{"formula": "Ru(0001), with a quarter layer of O in hcp hollows (2×2), after adsorbing 11.9 Cl per nm²", "case": "1.01 nm² cell", "xc": "r²SCAN+rVV10", "remark": "a rebuilt layer, which a real surface needn't reach", "mean net atomic charge (Bader) of added Cl with 1 Ru neighbours [e]": -0.41, "d_Cl-Ru (avg.), added Cl bound to 1 Ru [angstrom]": 2.284}
{"formula": "gas-phase reaction ReBr2 → ReBr + Br", "xc": "PBE0-D3(BJ)", "remark": "a ground state's spin is unsure", "bond dissociation enthalpy at 298 K [kJ mol⁻¹]": 421.4, "entropy of reaction, ΔS_rxn (T = 298 K, P = 1 bar) [J/(mol K)]": 127}
{"formula": "RhAl (rhodium aluminide)", "sg": "Pm-3m, #221", "case": "0.2 atomic percent excess rhodium", "xc": "RPBE + transition-state theory with r²SCAN vibrations", "remark": "the same calculation in r2SCAN missed its lab check on diffusion in compounds; a lower path may exist", "local Arrhenius slope at 300 °C, as an activation energy, of the net-transport (not tracer) diffusivity of Rh [eV]": 2.78, "lg D of Rh at 100 °C, mass-transport diffusivity rather than tracer diffusivity, D in cm² s⁻¹": -40.4, "lg D of Rh at 300 °C, mass-transport diffusivity rather than tracer diffusivity, D in cm² s⁻¹": -27.3, "lg D of Rh at 400 °C, mass-transport diffusivity rather than tracer diffusivity, D in cm² s⁻¹": -23.6}
{"formula": "dried amorphous SiO2, with strained, exposed Si and 1.4 free OH per nm²", "case": "surface Si atom (bonded to 4 O, and to O of the adsorbate; 1.5 Å below the adsorbate-free surface's top heavy atom) beside intact adsorbed butanal, coverage 0.69 per nm²", "xc": "PBEsol ΔSCF on r²SCAN+rVV10 geometries", "remark": "its lab check passed, but had no case like this; one small patch, and a learned potential made the glass; the surface is metastable, as it has a lower form; at best metastable, as a reacted form is lower", "Si 2p3/2 BE (vs. E_vac of the adsorbate-free surface, one-point calibration to experiment) [eV]": 109.25, "Si 2p3/2 binding energy shift relative to the substrate peak [eV]": 0.68}
{"formula": "monoclinic HfO2, space group P21/c, doped with gadolinium (6.25% of cation sites) and containing 1.56% compensating oxygen vacancies", "case": "Hf30Gd2O63 SQS supercell, one configuration, matched to the polar phase's (001) plane at -1% biaxial strain, own lowest-energy orientation", "xc": "DFT (PBEsol)", "remark": "not checked against measurements", "short lattice constant of the pseudocubic cell [angstrom]": 4.986, "intermediate-length cell edge in the pseudocubic setting [angstrom]": 5.194, "largest pseudocubic lattice parameter [angstrom]": 5.336}
{"formula": "Rb–Pd pair (neutral atoms, isolated)", "case": "lowest-lying state found, measured from the free-atom dissociation limit", "xc": "scalar-relativistic LDA", "remark": "not checked against measurements", "V(r = 2.2 Å) [eV]": -1.609, "V(r = 2.4 Å) [eV]": -1.906}
{"formula": "HCl on the Al/Ni-terminated (110) surface of NiAl at an initial Cl coverage of 8.5 atoms nm⁻²", "case": "lateral cell area: 0.94 nm²", "xc": "rev-vdW-DF2", "internal Cl-H bond length of the adsorbate [angstrom]": 1.30}
{"formula": "a-GaZnO (Ga:Zn = 1:1)", "case": "O atom (bonded to 3 Zn; 3.37 Å from the defect) at an O vacancy (charge +2; the missing O was bonded to 1 Ga and 3 Zn; nearest metals Zn at 2.0 Å, Zn at 2.3 Å, Zn at 2.5 Å, Ga at 3.2 Å and Ga at 3.2 Å)", "xc": "DFT (r2SCAN)", "remark": "not checked against measurements; a learned potential made the glass; includes a lasting rearrangement of the glass; without the cell's charged background, about 0.2 eV higher per unit of positive charge; with the core hole its sign may differ", "O 1s XPS binding energy shift (initial-state approximation) referenced to the mean of all O sites in the defect-free film [eV]": 0.18, "ΔE_B(O 1s, initial state) with respect to the same site in the defect-free cell [eV]": 0.59}